DFT results

When a Ge vacancy defect near the (001) Ge/GeO2 interface (2.1 Å into the Ge from interface 1, at a site bonded to 4 Ge) is calculated with TASK (remark: one site in one model; the defect moves or rebonds away from this site; includes a wider rearrangement of the stack; not converged with the cell's size; the same calculation in HSE06 missed its lab check), the effective electron correlation energy, U_eff, of the defect in charge state -1 is 0.20 eV and the effective electron correlation energy, U_eff, of the defect in charge state -2 is 1.06 eV.

We ran rev-vdW-DF2 on CH3CO on nickel-terminated δ-Ni2Si(100) (axes b < a < c) with a pre-existing silicon coverage of 15.3 atoms per nm² (1.05 nm² cell) (remark: the surface itself rearranges) and found that its q_ads (Bader) is -1.94 e, its change in work function due to adsorption is -0.04 eV and its highest harmonic wavenumber of the adsorbate is 3001 cm^-1.

We ran r2SCAN+rVV10 on the band of the bend of GeH bonded to three Ge (8 modes per cell) at the reacting site before the step S-H* + HfCl4 → S-HfCl3* + HCl on Ge(100)-(2×1), with one SH and one H on each dimer, and every SH on the same side of the row (1.3 nm² cell) (remark: not checked against measurements) and found that its absolute IR intensity A per cell (E-field perpendicular to the surface) is 1.5 km/mol.

We ran DD-PBE0 on HSE06 geometries on the yttrium–hydrogen complex (Y_Zr–H_i) in baddeleyite (ZrO2) (charge -1, spin 1/2, about C1 symmetry, nucleus: H with 1 O at 0.98 Å and 1 Zr at 2.35 Å, part of the defect, 2.35 Å from the atom with the most spin) (remark: this charge is never the stable one) and found that its isotropic component of the ¹H hyperfine tensor is 7.59 MHz, its T(¹H) (A∥ = A_iso + 2T) is 2.37 MHz and its Voronoi atomic spin population ρ is 0.011 electrons.